Calculated properties

C40 Si2V (10-10) surface in P6222, terminated by V over 2 Si; DFT (r2SCAN); WF: 3.66 eV; vs measured: Si2V (P6222): work function = 3.2 eV (298 K)
Co3FeGa2 (100) surface in P4/mmm, terminated by FeGa2 over 3 Co and, on the other side, terminated by 3 Co over FeGa2; DFT (r2SCAN); surface energy averaged over both terminations: 2.43 J/m2; tensile surface stress averaged over both faces and all in-plane directions: 2.4 N/m
SrVN2 in P21/c, (001) surface, ending in Sr over N, from the bulk band edges; hybrid DFT (HSE06); EA: 1.37 eV
Cd2B2O5 in P-1, interstitial H; DD-RSH-CAM; (-1/+1) level relative to the valence band maximum: 5.31 eV; (-1/+1) level's depth below the conduction band minimum: 0.96 eV
Bi2O2(SeO4) in Ccce, Cl on O's site, site 8h at 0.25 0 0.01, in equilibrium with the phases into which the crystal would decompose; r2SCAN with HSE06 band edges; formation energy (E_F = E_g/2): 2.40 eV
AgBa2O6Te (001) surface in I4/m, terminated by a half layer of Ba over O, from the bulk band edges; hybrid DFT (HSE06); EA: 2.80 eV
Cd3HgTe4 in P-43m, neutral mercury vacancy (V_{Hg}), Hg-rich regime; r2SCAN+rVV10; E_form: 1.85 eV
AsPSiZn in Cc, phosphorus vacancy (V_{P}); r2SCAN with HSE06 band edges; no-phonon line energy for hole trapping by the defect in charge state -1: 0.91 eV; relaxation energy E_rel (hole capture, initial charge -1): 0.15 eV; average phonon energy for hole capture in charge state -1: 29 meV; lower-bound estimate of the Huang–Rhys parameter S for hole trapping in charge state -1: 5.2; classical NMP hole-capture barrier (initial charge state -1): 0.97 eV; vertical emission energy for radiative hole capture by the -1 state: 0.76 eV
(Gd0.875Bi0.125)2Sn2O7 in Fd-3m, disordered solid solution; DFT (r2SCAN); cell volume per atom: 13.2 Å^3/atom
Cd2Mg2Se3Te (30-1) surface in C2, terminated by Cd2Mg2Se3Te over Cd2Mg2Se3Te; r2SCAN+rVV10; calculated surface band gap: 1.97 eV
c-Si, carbon interstitial defect (C_{i}), growth conditions giving the lowest defect formation energy; r2SCAN with HSE06 band edges; formation energy (E_F = E_g/2): 4.17 eV
N4Sr3W in Pmn21, interstitial strontium (Sr_{i}); r2SCAN with HSE06 band edges (remark: further charges may be stable); (0/+2) level relative to the valence band maximum: 2.37 eV; (0/+2) level's depth below the conduction band minimum: 0.76 eV
rutile O2Sn, fluorine–vacancy defect pair (F_{O}–V_{O}); hybrid DFT (HSE06); complex binding energy (p-type limit, E_F = E_v, > 0 is attractive): -0.55 eV; complex binding energy (E_F = E_v + E_g/2, > 0 is attractive): -0.55 eV; complex binding energy (n-type limit, E_F = E_c, > 0 is attractive): 0.36 eV; complex binding energy (neutral pair from neutral constituents, > 0 is attractive): 0.36 eV
GaInN2 (100) surface in Pmc21, terminated by GaN over InN and, on the other side, terminated by InN over GaN; DFT (r2SCAN); surface energy averaged over both terminations: 1.61 J/m2; tensile surface stress averaged over both faces and all in-plane directions: -0.4 N/m
Se3Zr (110) surface in Cmcm, terminated by Se over Se and Zr, from the bulk band edges; hybrid DFT (HSE06); EA: 4.41 eV
Li7TaO6 in R3, Li vacancy, site 9b at 0.02 0.73 0.56; hybrid DFT (HSE06) (remark: further charges may be stable); (-1/0) level relative to the valence band maximum: 0.81 eV; (-1/0) level's depth below the conduction band minimum: 5.29 eV